compound & symmetry & functional & volume per atom [Å³/atom] \\
\hline
Ni2MnGe & Cmcm & r2SCAN & 12.6 \\
Mn₂Pd₆Cu & P4₂/mnm, No. 136 & r2SCAN & 14.5 \\